Simulation summary

Compound & Symmetry & Case & Method & Result \\
\hline
RaPbSO$_6$ & P312, #149 & - & DFT-PBEsol & lowest optical-branch frequency at the BZ center (negative for an imaginary mode) 69.48 cm⁻¹; relative permittivity ε$_r$ (electronic contribution, averaged over directions) 4.367; polarization-averaged long-wavelength refractive index 2.090 \\
Cu$_2$PS$_4$ & I$\bar{4}$2m, #121 & (001) in-plane biaxial strain of -1.2% & DFT (r2SCAN) & lowest optical-branch frequency at the BZ center (negative for an imaginary mode) 92.12 cm⁻¹ \\